Calculated properties

compound, system, functional, remark, result
bare Ta(110) surface, "ordered monolayer of the alcohol C10H5F17O (R-OH → RO* + ½ H2, R = 1H,1H,2H,2H-perfluorodecyl), 2.61 molecules per nm², 1 per cell", rev-vdW-DF2, this kind of calculation missed its lab check; such changes were mostly too negative, change in work function on coating -0.82 eV
bare monoclinic ZrO2(001), "ordered monolayer of the amine C18H39N (R-NH2 → RNH2*, R = octadecyl), 3.73 molecules per nm², 1 per cell", rev-vdW-DF2, this kind of calculation missed its lab check; such changes were mostly too negative; the surface may rebuild to a lower form, "change in work function on coating (the step in the vacuum level, with no band bending) -2.30 eV"
Ta-terminated (0001) face of θ-TaN, "ordered monolayer of the phosphonic acid C6H7O3P (R-PO(OH)2 → RPO3H* + ½ H2, R = phenyl), 3.84 molecules per nm², 2 per cell", rev-vdW-DF2, "this kind of calculation missed its lab check; such changes were mostly too negative; not every molecule is bonded to the surface; a ring has leant over, and binds through its carbons; a proton has passed between the heads, so the equation gives their average form", change in work function on coating -0.29 eV
bare Mo(110) surface, "ordered monolayer of C6H6O (R-OH → RO* + ½ H2, R = phenyl), 3.58 molecules per nm², 1 per cell", optB88-vdW on rev-vdW-DF2 geometries, "this kind of calculation missed its lab check; such changes were mostly too negative; noisy by about 0.05 eV; a ring has leant over, and binds through its carbons", change in work function on coating -1.16 eV
clean AlN(10-10) surface, "ordered monolayer of the phosphonic acid C2H7O3P (R-PO(OH)2 → RPO3H* + H*, R = ethyl, H* on a surface anion), 2.59 molecules per nm², 2 per cell", BEEF-vdW on rev-vdW-DF2 geometries, "this kind of calculation missed its lab check; such changes were mostly too negative; protons moved, so the layer isn't quite the equation's product", "change in work function on coating (the step in the vacuum level, with no band bending) 0.77 eV"
"bare tetragonal SrTiO3(001), TiO2-ended", "ordered monolayer of the alcohol C8H18O (R-OH → RO* + H*, R = octyl, H* on a surface anion), 4.95 molecules per nm², 3 per cell", BEEF-vdW on rev-vdW-DF2 geometries, this kind of calculation missed its lab check; such changes were mostly too negative, "change in work function on coating (the step in the vacuum level, with no band bending) -0.78 eV"
clean NiAl(110) surface, "ordered monolayer of the phosphonic acid C12H27O3P (R-PO(OH)2 → RPO3H* + ½ H2, R = dodecyl), 4.33 molecules per nm², 1 per cell", optB88-vdW on rev-vdW-DF2 geometries, this kind of calculation missed its lab check; such changes were mostly too negative; noisy by about 0.05 eV, change in work function on coating -1.90 eV
bare anatase TiO₂(101) slab, "ordered monolayer of the alcohol C8H18O (R-OH → RO* + H*, R = octyl, H* on a surface anion), 3.45 molecules per nm², 2 per cell", rev-vdW-DF2, "this kind of calculation missed its lab check; such changes were mostly too negative; protons moved, so the layer isn't quite the equation's product", "change in work function on coating (the step in the vacuum level, with no band bending) -1.82 eV"
bare Co(0001), "ordered monolayer of the carboxylic acid C13H10O2 (R-COOH → RCOO* + ½ H2, R = biphenyl-4-yl), 3.17 molecules per nm², 1 per cell", BEEF-vdW on rev-vdW-DF2 geometries, this kind of calculation missed its lab check; such changes were mostly too negative, change in work function on coating -1.17 eV
bare Ir(111), "ordered monolayer of the thiol C11H24OS (R-SH → RS* + ½ H2, R = 11-hydroxyundecyl), 3.93 molecules per nm², 1 per cell", rev-vdW-DF2, this kind of calculation missed its lab check; such changes were mostly too negative, change in work function on coating -2.22 eV
bare Au(111) surface, "ordered monolayer of the amine C4H11N (R-NH2 → RNH2*, R = butyl), 5.49 molecules per nm², 2 per cell", optB88-vdW on rev-vdW-DF2 geometries, this kind of calculation missed its lab check; such changes were mostly too negative; noisy by about 0.05 eV; without the herringbone reconstruction; not every molecule is bonded to the surface, change in work function on coating -2.21 eV
bare Ag(111) surface, "ordered monolayer of the amine C8H19N (R-NH2 → RNH2*, R = octyl), 3.97 molecules per nm², 2 per cell", r²SCAN+rVV10 on rev-vdW-DF2 geometries, this kind of calculation missed its lab check; such changes were mostly too negative; not every molecule is bonded to the surface, change in work function on coating -1.68 eV
bare Rh(111) surface, "ordered monolayer of the phosphonic acid C4H11O3P (R-PO(OH)2 → RPO3H* + ½ H2, R = butyl), 4.6 molecules per nm², 2 per cell", BEEF-vdW on rev-vdW-DF2 geometries, this kind of calculation missed its lab check; such changes were mostly too negative, change in work function on coating -1.34 eV
bare Nb(110) surface, "ordered monolayer of the phosphonic acid C12H27O3P (R-PO(OH)2 → RPO3H* + ½ H2, R = dodecyl), 5.21 molecules per nm², 2 per cell", r²SCAN+rVV10 on rev-vdW-DF2 geometries, this kind of calculation missed its lab check; such changes were mostly too negative, change in work function on coating -2.58 eV
clean RuAl(110) surface, "ordered monolayer of the phosphonic acid C6H7O3P (R-PO(OH)2 → RPO3* + H2, R = phenyl), 3.99 molecules per nm², 2 per cell", rev-vdW-DF2, this kind of calculation missed its lab check; r2SCAN+rVV10's magnetism here may be an artefact; such changes were mostly too negative, change in work function on coating -1.40 eV
bare Ru(0001) surface, "ordered monolayer of the phosphonic acid C10H6F17O3P (R-PO(OH)2 → RPO3H* + ½ H2, R = 1H,1H,2H,2H-perfluorodecyl), 2.27 molecules per nm², 1 per cell", optB88-vdW on rev-vdW-DF2 geometries, this kind of calculation missed its lab check; such changes were mostly too negative; noisy by about 0.05 eV, change in work function on coating -0.71 eV
bare GaN(10-10), "ordered monolayer of the sulfonic acid C6H6O3S (R-SO3H → RSO3* + H*, R = phenyl, H* on a surface anion), 3.04 molecules per nm², 1 per cell", r²SCAN+rVV10 on rev-vdW-DF2 geometries, this kind of calculation missed its lab check; such changes were mostly too negative, "change in work function on coating (the step in the vacuum level, with no band bending) -1.19 eV"
bare Ti(0001) surface, "ordered monolayer of the carboxylic acid C9H18O2 (R-COOH → RCOO* + ½ H2, R = octyl), 4.49 molecules per nm², 1 per cell", BEEF-vdW on rev-vdW-DF2 geometries, "this kind of calculation missed its lab check; r2SCAN+rVV10's magnetism here may be an artefact; such changes were mostly too negative; a carboxylate has bent over, and binds through its carbon too; without spin, though the layer may be magnetic", change in work function on coating -1.31 eV
"hydroxylated monoclinic HfO2(-111), with 2.3 terminal OH and 2.3 bridging OH per nm²", "ordered monolayer of the silanetriol C8H20O3Si (O-H* + R-Si(OH)3 → O-Si(OH)2R* + H2O, R = octyl), 2.29 molecules per nm², 1 per cell", BEEF-vdW on rev-vdW-DF2 geometries, "this kind of calculation missed its lab check; such changes were mostly too negative; the silanes aren't cross-linked; protons moved, so the layer isn't quite the equation's product; includes a rearrangement of the surface", "change in work function on coating (the step in the vacuum level, with no band bending) -1.30 eV"
uncovered (10-10) surface of hexagonal wurtzite-type ZnO, "ordered monolayer of the amine C10H6F17N (R-NH2 → RNH2*, R = 1H,1H,2H,2H-perfluorodecyl), 1.99 molecules per nm², 1 per cell", r²SCAN+rVV10 on rev-vdW-DF2 geometries, this kind of calculation missed its lab check; such changes were mostly too negative, "change in work function on coating (the step in the vacuum level, with no band bending) -1.14 eV"
clean TiC(100) surface, "ordered monolayer of the thiol C6H6S (R-SH → RS* + ½ H2, R = phenyl), 3.57 molecules per nm², 1 per cell", rev-vdW-DF2, this kind of calculation missed its lab check; such changes were mostly too negative, change in work function on coating -1.61 eV
bare Ni(111) surface, "ordered monolayer of the thiol C12H10S (R-SH → RS* + ½ H2, R = biphenyl-4-yl), 4.81 molecules per nm², 2 per cell", BEEF-vdW on rev-vdW-DF2 geometries, this kind of calculation missed its lab check; such changes were mostly too negative, change in work function on coating -1.83 eV
bare Pt(111) surface, "ordered monolayer of the thiol C10H5F17S (R-SH → RS* + ½ H2, R = 1H,1H,2H,2H-perfluorodecyl), 3 molecules per nm², 1 per cell", rev-vdW-DF2, this kind of calculation missed its lab check; such changes were mostly too negative, change in work function on coating -0.30 eV
bare W(110) surface, "ordered monolayer of the carboxylic acid C7HF5O2 (R-COOH → RCOO* + ½ H2, R = pentafluorophenyl), 2.83 molecules per nm², 1 per cell", r²SCAN+rVV10 on rev-vdW-DF2 geometries, "this kind of calculation missed its lab check; such changes were mostly too negative; a carboxylate has bent over, and binds through its carbon too", change in work function on coating -0.01 eV